4H-SiC, doped with 10^18.3 cm⁻³ Al and 10^19 cm⁻³ Ge, grown at 1350 °C with anion share 1 and 10^−1 bar of hydrogen | r2SCAN (remark: hydrogen from H2 or its compound with the anion, whichever gives it the lower chemical potential) | log₁₀(p/cm⁻³) 17.67 | acceptor level EA 0.160 eV | thermodynamic supersaturation -0.384 eV
Sc3PbO (Pm-3m, no. 221) | r²SCAN | formation energy -1.49 eV atom⁻¹
Ir3Si (I4/mcm), compare: mixture | PBEsol against the same mixture | PBEsol energy relative to the mixture of competing phases -2 meV/atom
InSe: monolayer InSe with 1 F and 2 O added, structure 0d6a11 | PBEsol | E − E_start -4.37 eV
portlandite (Ca(OH)2) | r²SCAN | magnetization M 0.00 μ_B/atom
SnF3 (R-3) | r2SCAN+rVV10 | magnetization M 0.00 μ_B/atom
HfIrSn (10-10) (P-62m, no. 189) | r²SCAN | work function φ 4.13 eV
β-Rb2C2O4 | r²SCAN | density 3.34 g/cm3 | E_compound − E_competing phases 5 meV/atom | E_coh per atom 5.16 eV atom⁻¹
La2Ru2Al (C2/c, no. 15) | r²SCAN | magnetization M 0.00 μ_B/atom
ilmenite-type LiTaO3 (R-3) | r²SCAN | magnetization M 0.00 μ_B/atom
Au-doped Al Σ11(113) grain boundary | PBE | grain boundary formation energy 0.201 J/m2 | work of separation 1.57 J/m2 | segregation energy ΔE_seg for the least favourably bound solute atom -0.087 eV | grain boundary expansion 0.604 angstrom
LaZn2 (Fd-3m, no. 227) | LDA | magnetization M 0.00 μ_B/atom